{"formula": "α-quartz SiO2", "sg": "No. 154", "case": "complex formed by a phosphorus atom occupying a silicon lattice site and a tin atom occupying a silicon lattice site, total magnetization (μB): 1 for q = 0, 0 for q = -1, metastable minimum for q = -1", "xc": "DD-r2SCAN", "remark": "such values missed their lab check", "emission FWHM at 0 K for electron capture in charge state 0 [eV]": 0.63, "emission linewidth at 0 K for hole capture by the -1 charge state [eV]": 0.61}
{"formula": "rutile GeO2", "sg": "No. 136", "case": "copper atom occupying a germanium lattice site, overall spin moment 2 μB when the defect charge is -1, 1 μB when it is -2", "xc": "DD-r2SCAN", "remark": "such values missed their lab check", "emission FWHM at 0 K for electron capture in charge state -1 [eV]": 0.62, "emission linewidth at 0 K for hole capture by the -2 charge state [eV]": 0.60}
{"formula": "ZrSiO4", "sg": "I41/amd", "case": "vacancy of O, net spin 1 μB at charge +1 and 0 μB at charge 0", "xc": "HISS", "remark": "one charge is never the lowest (negative U); such values missed their lab check", "emission FWHM at 0 K for electron capture in charge state +1 [eV]": 0.62, "emission linewidth at 0 K for hole capture by the 0 charge state [eV]": 0.65}
{"formula": "monoclinic Ga2O3", "case": "complex formed by a calcium atom occupying a gallium lattice site and a gallium vacancy, first Ga site 4-coordinate by O, mean 1.84 Å, second Ga site 6-coordinate by O, mean 2.00 Å, spin-only moments 0 μB (charge -2) and 1 μB (charge -3), charge -2 in a higher-lying local minimum", "xc": "HISS", "remark": "one charge is never the lowest (negative U); may be a broken-symmetry spin state; the pair isn't bound at some charges; an unsure charge correction; such values missed their lab check", "emission FWHM at 0 K for electron capture in charge state -2 [eV]": 0.62}
{"formula": "alpha-Al2O3", "sg": "R-3c", "case": "Ag on Al's site, net spin 1 μB at charge -1 and 0 μB at charge -2", "xc": "hybrid DFT (HSE06)", "remark": "such values missed their lab check", "emission FWHM at 0 K for electron capture in charge state -1 [eV]": 0.63, "emission linewidth at 0 K for hole capture by the -2 charge state [eV]": 0.59}
{"formula": "Ge", "case": "complex formed by indium at a substitutional site and indium at a substitutional site, overall spin moment 0 μB when the defect charge is 0, 1 μB when it is -1", "xc": "hybrid DFT (HSE06)", "remark": "the pair isn't bound at some charges; such values missed their lab check", "emission FWHM at 0 K for electron capture in charge state 0 [eV]": 0.12, "emission linewidth at 0 K for hole capture by the -1 charge state [eV]": 0.09}
{"formula": "monoclinic HfO2", "sg": "P21/c", "case": "Ca on Hf's site next to interstitial F, net spin 1 μB at charge -2 and 0 μB at charge -3, in a metastable form at charge -3", "xc": "HISS", "remark": "one charge is never the lowest (negative U); such values missed their lab check", "emission FWHM at 0 K for electron capture in charge state -2 [eV]": 0.68}
{"formula": "cassiterite (SnO2)", "case": "mercury atom occupying a tin lattice site, overall spin moment 1 μB when the defect charge is -1, 0 μB when it is -2", "xc": "DFT (r2SCAN)", "remark": "such values missed their lab check", "emission linewidth at 0 K for hole capture by the -2 charge state [eV]": 0.43}
{"formula": "A-La2O3", "case": "tin atom occupying a lanthanum lattice site, overall spin moment 1 μB when the defect charge is -2, 0 μB when it is -3", "xc": "DD-r2SCAN", "remark": "one charge is never the lowest (negative U); the same atoms are lower as another defect; the host also self-traps holes; such values missed their lab check", "emission linewidth at 0 K for hole capture by the -3 charge state [eV]": 0.41}
{"formula": "rhombohedral perovskite LaAlO3", "case": "copper atom occupying an aluminum lattice site, overall spin moment 2 μB when the defect charge is 0, 1 μB when it is -1", "xc": "HISS", "remark": "such values missed their lab check", "emission FWHM at 0 K for electron capture in charge state 0 [eV]": 0.59, "emission linewidth at 0 K for hole capture by the -1 charge state [eV]": 0.55}
{"formula": "zinc-blende ZnSe", "sg": "F-43m", "case": "Au on Zn's site, net spin 1 μB at charge 0 and 0 μB at charge -1", "xc": "DD-r2SCAN", "remark": "such values missed their lab check", "emission FWHM at 0 K for electron capture in charge state 0 [eV]": 0.15, "emission linewidth at 0 K for hole capture by the -1 charge state [eV]": 0.13}
{"formula": "4H-SiC", "sg": "P63mc", "case": "vacancy of C next to interstitial H, on the quasi-cubic site of C, net spin 1 μB at charge +2 and 0 μB at charge +1, in a metastable form at charge +2", "xc": "DD-r2SCAN", "remark": "one charge is never the lowest (negative U); such values missed their lab check", "emission FWHM at 0 K for electron capture in charge state +2 [eV]": 0.44}
{"formula": "MgO", "case": "nickel atom occupying a magnesium lattice site, overall spin moment 1 μB when the defect charge is +1, 2 μB when it is 0", "xc": "hybrid DFT (HSE06)", "remark": "such values missed their lab check", "emission FWHM at 0 K for electron capture in charge state +1 [eV]": 0.80}
{"formula": "zinc-blende GaP", "sg": "F-43m", "case": "Zr on Ga's site, net spin 1 μB at charge 0 and 2 μB at charge -1", "xc": "hybrid DFT (HSE06)", "remark": "such values missed their lab check", "emission FWHM at 0 K for electron capture in charge state 0 [eV]": 0.11, "emission linewidth at 0 K for hole capture by the -1 charge state [eV]": 0.11}
{"formula": "cubic Y2O3", "sg": "No. 206", "case": "antimony atom occupying an yttrium lattice site, 6-coordinate Y site, mean Y–O bond length 2.28 Å, spin-only moments 1 μB (charge +1) and 0 μB (charge 0)", "xc": "DFT (r2SCAN)", "remark": "one charge is never the lowest (negative U); the host also self-traps holes; such values missed their lab check", "emission linewidth at 0 K for hole capture by the 0 charge state [eV]": 0.51}
{"formula": "wurtzite GaN", "sg": "P63mc", "case": "P on N's site next to a vacancy of Ga, net spin 1 μB at charge -2 and 0 μB at charge -3", "xc": "DD-r2SCAN", "remark": "the same atoms are lower as another defect; such values missed their lab check", "emission linewidth at 0 K for hole capture by the -3 charge state [eV]": 0.35}
{"formula": "cubic diamond (C)", "case": "complex formed by arsenic at a substitutional site and a hydrogen interstitial defect, total magnetization (μB): 1 for q = +1, 0 for q = 0, metastable minimum for q = 0", "xc": "DFT (r2SCAN)", "remark": "the pair isn't bound at some charges; such values missed their lab check", "emission FWHM at 0 K for electron capture in charge state +1 [eV]": 0.34, "emission linewidth at 0 K for hole capture by the 0 charge state [eV]": 0.29}
{"formula": "beta-Si3N4", "sg": "P63/m", "case": "vacancy of Si next to interstitial H, net spin 1 μB at charge -2 and 0 μB at charge -3", "xc": "HISS", "remark": "one charge is never the lowest (negative U); such values missed their lab check", "emission FWHM at 0 K for electron capture in charge state -2 [eV]": 0.66, "emission linewidth at 0 K for hole capture by the -3 charge state [eV]": 0.59}
{"formula": "GaAs", "case": "iron interstitial defect, total magnetization (μB): 4 for q = +2, 3 for q = +1, metastable minimum for q = +2", "xc": "DD-r2SCAN", "remark": "one charge would lose its carrier to a band; such values missed their lab check", "emission FWHM at 0 K for electron capture in charge state +2 [eV]": 0.11}
{"formula": "monoclinic ZrO2", "sg": "P21/c", "case": "Ir on Zr's site, net spin 2 μB at charge +1 and 1 μB at charge 0", "xc": "hybrid DFT (HSE06)", "remark": "the spin is unsure; such values missed their lab check", "emission FWHM at 0 K for electron capture in charge state +1 [eV]": 0.52}
{"formula": "AlN", "case": "phosphorus atom occupying an aluminum lattice site, total magnetization (μB): 1 for q = +1, 0 for q = 0, metastable minimum for q = +1", "xc": "HISS", "remark": "one charge is never the lowest (negative U); such values missed their lab check", "emission FWHM at 0 K for electron capture in charge state +1 [eV]": 0.70, "emission linewidth at 0 K for hole capture by the 0 charge state [eV]": 0.60}
{"formula": "zinc-blende ZnS", "case": "zinc vacancy, overall spin moment 1 μB when the defect charge is +1, 0 μB when it is 0", "xc": "HISS", "remark": "such values missed their lab check", "emission FWHM at 0 K for electron capture in charge state +1 [eV]": 0.27}
{"formula": "ordered Hf0.5Zr0.5O2", "sg": "No. 7", "case": "nitrogen interstitial defect, overall spin moment 0 μB when the defect charge is -1, 1 μB when it is -2", "xc": "DD-r2SCAN", "remark": "one charge is never the lowest (negative U); the host also self-traps holes; such values missed their lab check", "emission linewidth at 0 K for hole capture by the -2 charge state [eV]": 0.71}
{"formula": "monoclinic InGaZnO4", "sg": "No. 10", "case": "complex formed by an aluminum atom occupying a gallium lattice site and a zinc vacancy, ordered cations, spin moment of 1 μB in the -1 charge state and 0 μB in the -2 charge state", "xc": "HISS", "remark": "one charge is never the lowest (negative U); such values missed their lab check", "emission FWHM at 0 K for electron capture in charge state -1 [eV]": 0.51}